DFT results

AlBeSiO₃N (space group P2₁/m) was studied in r2SCAN, where its B0 equals 191 GPa. Within r2SCAN, Ag2Sn2Te3 (space group R-3m) is found to have a clamped-ion dielectric permittivity ε(∞) of 28.04.